Simulation summary

crystal & symmetry & case & theory & remark & result & lab value \\
\hline
BeCd$_3$Te$_3$S & Cm, #8 & keeping the BeZn$_3$Te$_3$S lattice & r2SCAN meta-GGA & - & calculated minimum direct energy gap 1.779 eV & - \\
MgHgPb$_2$P$_4$ & I$\bar{4}$, #82 & - & DFT (PBEsol) & - & G$_{Hill}$ 23.08 GPa; E$_{VRH}$ 60.81 GPa; elastic tensor component C$_{11}$ 73.72 GPa; elastic tensor component C$_{12}$ 47.04 GPa; elastic tensor component C$_{13}$ 45.48 GPa; elastic tensor component C$_{33}$ 75.58 GPa & - \\
TeSeO4 & Pmc21 & - & DFT-LDA & doubtful: it includes the strain energy of another functional's geometry & formation energy -1.05 eV/atom & - \\
GaGeO$_3$ & P$\bar{3}$1m, #162 & - & DFT-LDA & - & effective mass of electrons 0.29 m0 & - \\
Cs$_2$BaZn$_2$Se$_4$ & C2/m, #12 & - & r2SCAN+D3(BJ) & - & effective mass of electrons 0.27 m0 & - \\
ScTiV$_2$P$_2$ & I4mm, #107 & - & r2SCAN+SOC & - & V/N 14.4 Å^3/atom & - \\
MgZnGe$_2$As$_4$ & Pc, #7 & - & PET-OMat-S (machine-learned potential) & - & formation energy -0.20 eV/atom & - \\
BeHg$_2$Te$_3$ & P3m1, #156 & - & PET-MAD-S 1.6 (machine-learned potential) & - & lowest zone-centre optic mode frequency (negative when imaginary) 20.37 cm^-1; average κ$_L$ at 300 K 0.997 W m-1 K-1; in-plane (⊥ c) lattice thermal conductivity at 300 K 1.108 W m-1 K-1; c-axis lattice thermal conductivity at 300 K 0.775 W m-1 K-1; κ$_l$,avg (300 K, no isotope scattering) 1.002 W m-1 K-1 & - \\
Hf$_2$MnRh & P4/mmm, #123 & - & r2SCAN-L & - & electronic density of states near the Fermi level (within about 0.2 eV) 0.253 states/eV per atom & - \\
Ag$_2$CdSnS$_2$Se$_2$ & Fmm2, #42 & - & r2SCAN meta-GGA & - & effective mass of electrons 0.08 m0 & - \\
Sc$_4$Au$_3$In & R$\bar{3}$m, #166 & biaxially strained by -2% in the (10$\bar{1}$0) plane & r2SCAN+SOC & - & V/N 19.6 Å^3/atom & - \\
Pb$_4$CdTe$_5$ & I4/mmm, #139 & - & BLYP & doubtful: the gap is so narrow that the bands may be inverted & direction-averaged hole mass m$_h$ (harmonic mean) 0.208 m0 & - \\
PbMg$_4$Te$_2$SSe$_2$ & Cm, #8 & - & HSE06 hybrid DFT & - & calculated band gap 2.03 eV & - \\
Ti$_2$Ge & I4/mcm, #140 & - & DFT-LDA & - & calculated band gap 0.00 eV & - \\
Co$_3$PdSi$_4$ & R3, #146 & - & MS2 & doubtful: it includes the strain energy of another functional's geometry & formation energy -0.35 eV/atom & - \\
alpha-Ta$_2$C & - & - & r2SCAN meta-GGA & - & phonon-limited basal-plane resistivity at 300 K 15.13 μΩ cm; phonon-induced electrical resistivity in the c direction at 300 K 12.00 μΩ cm; λ$_e$-ph 0.193; average distance an electron travels between collisions at 300 K 17.55 nm & resistivity 49 μΩ cm (293 K) \\